When Sr₃InO in Pm-3m is calculated with r2SCAN, the density is 4.64 g/cm³, the energy above competing phases is -11 meV/atom, the cohesive energy is 3.59 eV/atom and the states at Fermi level is 0.53 per eV per atom.

Measurements on NiSi2 (Fm-3m) find a density of 4.84 g/cm³ (C1 (CaF2 type)). When CaF2-type nickel disilicide is calculated with LDA, the density is 4.99 g/cm³, the energy above competing phases is -42 meV/atom and the states at Fermi level is 0.28 per eV per atom.

We ran r2SCAN+rVV10 on PdPtTe₃ in R-3m and found that its density is 9.58 g/cm³, its energy above competing phases is 49 meV/atom, its cohesive energy is 3.97 eV/atom and its states at Fermi level is 0.33 per eV per atom.

When Ba4Ga4SnSe12 (P-421c) is measured, the density is 5.221 g/cm³ (tetragonal, X-ray density). When Ba₄Ga₄SnSe₁₂ in P-42₁c is calculated with r2SCAN+rVV10, the density is 5.20 g/cm³, the energy above competing phases is -6 meV/atom and the cohesive energy is 4.11 eV/atom.

We ran r2SCAN on AgMgF3 in Pnma and found that its density is 5.28 g/cm³, its energy above competing phases is -11 meV/atom and its cohesive energy is 4.22 eV/atom.

When Ca₇LaF₁₆ in Fm-3m is calculated with PBE0, the density is 3.54 g/cm³ and the energy above competing phases is 69 meV/atom.

We ran PBEsol on CuNbO3 in C2/m and found that its density is 4.91 g/cm³ and its energy above competing phases is 35 meV/atom.

When UIr2Ge2 in P4/nmm (no spin) is calculated with r2SCAN, the density is 14.61 g/cm³, the cohesive energy is 5.99 eV/atom and the states at Fermi level is 0.849 per eV per atom.

We ran r2SCAN on NbGa₂ in I4₁/amd and found that its density is 7.99 g/cm³, its energy above competing phases is 39 meV/atom, its cohesive energy is 4.38 eV/atom and its states at Fermi level is 0.34 per eV per atom.

When Na₃GdBr₆ in P2₁/c is calculated with r2SCAN+rVV10, the density is 4.05 g/cm³, the energy above competing phases is 19 meV/atom and the cohesive energy is 3.57 eV/atom.

When Pd₃Au₂ in P2₁/m is calculated with r2SCAN, the density is 14.78 g/cm³, the energy above competing phases is 32 meV/atom, the cohesive energy is 3.86 eV/atom and the states at Fermi level is 1.12 per eV per atom.

We ran r2SCAN on Y₆Bi₁₇VO₃₆ in P1 (spin-unpolarized) and found that its density is 7.79 g/cm³ and its cohesive energy is 4.75 eV/atom.